crystal & symmetry & case & theory & remark & result \\
\hline
IrIn3 & #63 & Sn_In (3-fold site), on 1 of 18 sublattice sites & HSE06 & - & electronic DOS in a window of about ±0.4 eV centered on the Fermi energy 0.298 states/eV per atom \\
CaAl2B2O7 & R-3c & - & r2SCAN & - & V/N 13.1 Å3/atom \\
Ir3Se2Te4(100) surface & #12 & 9.7 Å thin film & PBEsol & - & electron work function 4.74 eV \\
Ge2SeTe & #26 & free-standing 2D crystal, 2L & HSE06 & doubtful & electron affinity (EA) 3.44 eV \\
Rb2VMnF6 & Fm-3m & neutral Rb vacancy, 30-atom cell & LDA+U & - & cell spin magnetic moment 7 μ_B; maximum local spin moment 4.549 μ_B \\
TiAgZnIn & P4mm & - & r2SCAN & - & lattice parameter a 2.997 angstrom; c 7.716 angstrom; crystal density 8.050 g/cm3; average nearest-neighbor distance ⟨dNN⟩ 2.798 angstrom; separation of the closest pair of atoms 2.729 angstrom \\
Ca2TiIr3 & #194 & - & r2SCAN & - & lattice parameter a 5.606 angstrom; c 7.969 angstrom \\
CoAg2Cu3(10-10) surface & #164 & 9.2 Å thin film & EAM (force field) & - & γ_surf 1.27 J/m² \\
MgYPd2(110) surface & #123 & 7.1 Å thin film & LDA & doubtful: it includes the strain energy of another functional's geometry & γ_surf 1.33 J/m² \\
Ba4LaSn3O12 & #229 & Ge_Sn, on 1 of 6 sublattice sites & r2SCAN & - & lattice parameter a 8.482 angstrom; average bond length at the dopant site (6 nearest neighbors) 1.957 angstrom; relative change in volume per atom -1.914 % \\
LiCo6Ge6 & #162 & Sb_Ge (site 3 of 3), on 1 of 18 sublattice sites & HSE06 & - & substitution energy -0.31 eV \\
RuCo4Ni(010) surface & #38 & 7.5 Å thin film & MACE-MPA-0 (machine-learned potential) & - & γ_surf 2.52 J/m² \\
Y4Sn3Si5 & #5 & - & PBEsol & - & average nearest-neighbor distance around Si (CN = 3) 2.556 angstrom; average nearest-neighbor distance around Sn (CN = 3) 2.679 angstrom \\
BiSb2GaSe6 & #8 & free-standing 2D crystal, 3L & HSEsol+SOC & - & calculated Eg^dir 0.952 eV \\
Cr2C & #166 & - & LDA & - & electronic DOS in a window of about ±0.4 eV centered on the Fermi energy 0.851 states/eV per atom \\
Zr2Te5S & #6 & - & HSE06+D3(BJ) & doubtful: it includes the strain energy of another functional's geometry & energy of mixing ΔE_mix (reference states: ZrS3 and ZrTe3, both in space group P21/m) 28.73 meV atom⁻¹ \\
Cs3KAu2P2 & #6 & neutral Au_K, 32-atom supercell & r2SCAN0 & - & calculated E_LUMO − E_HOMO 1.006 eV \\
Ba2LaSbO6 & C2/m & Ge substituting for Sb, 1 in 4 & HSE06 & - & calculated widest DOS gap near the Fermi level EF 4.928 eV; calculated E_LUMO − E_HOMO 0.706 eV; cell spin magnetic moment 1 μ_B; maximum local spin moment 0.261 μ_B \\
PdFeCl4 & #82 & - & r2SCAN & - & lattice parameter a 6.971 angstrom; c 6.410 angstrom \\
Hf2MoO6 & #12 & vanadium incorporated on the Hf sublattice, 25% V-doped & EV93 & doubtful: the moment doesn't fit the electron count, so bands are partly filled on this k-mesh & cell spin magnetic moment 3.541 μ_B; maximum local spin moment 1.448 μ_B \\
Ge3Si & R-3 & neutral Ge interstitial, 64-atom cell & PBEsol & doubtful: the cell, or its vacuum, may be too small for this result & electronic DOS in a window of about ±0.4 eV centered on the Fermi energy 0.275 states/eV per atom \\
Ta3Pd2 & #139 & neutral V_Ta (next to 2 Pd and 12 Ta), 25-atom supercell & r2SCAN-L & - & electronic DOS in a window of about ±0.4 eV centered on the Fermi energy 0.748 states/eV per atom \\
AlAsO4(100) surface & #4 & 8.9 Å thin film & r2SCAN & doubtful: a missing or small moment may come from starting with too little spin, or none & calculated Eg 0.00 eV \\
TaVO5 & #129 & neutral vanadium-on-Ta antisite defect, 28-atom supercell & HSEsol & - & calculated widest DOS gap near the Fermi level EF 2.540 eV; calculated E_LUMO − E_HOMO 2.540 eV \\
LaY2Ni4Zn2 & #12 & - & BEEF-vdW & - & electronic DOS in a window of about ±0.4 eV centered on the Fermi energy 0.700 states/eV per atom \\
Nb3MoAl2C2(11-20) surface & #156 & 4.6 Å thin film & r2SCAN+SOC & - & electron work function 3.64 eV \\
Ga2AlP2Sb & Imm2 & (010) surface, 12.0 Å film & r2SCAN & - & electron affinity (EA) 4.28 eV \\
Mg3Y3Au2Cu(10-10) surface & #189 & 19.6 Å thin film & SCAN+rVV10 & doubtful: it includes the strain energy of another functional's geometry & γ_surf 1.51 J/m² \\
Ru3PdAl4 & Pmmm & - & TM & - & electronic DOS in a window of about ±0.4 eV centered on the Fermi energy 0.507 states/eV per atom \\
EuCa6 & #148 & - & HSE06 & - & magnetization M 1.16 μB per atom \\
Zr3VSe8 & #166 & free-standing 2D crystal, 1L & r2SCAN+D3(BJ) & doubtful: it includes the strain energy of another functional's geometry & enthalpy of formation -1.25 eV atom⁻¹ \\
scheelite-type CaWO4 & - & - & DD-PBE0 & - & calculated widest DOS gap near the Fermi level EF 6.913 eV; calculated E_LUMO − E_HOMO 6.913 eV \\